Simulation summary

Task: estimate the HSE06@PBE result for a 2D form of Ga6TeSe2S3 (-1.6% uniaxial strain along the shortest lattice vector) (remark: doubtful).
Answer: ionization potential 6.4 eV

Q: What does LAK give for a 2D form of GeBiSbS4 (remark: doubtful)?
A: The ionization potential is 6.1 eV.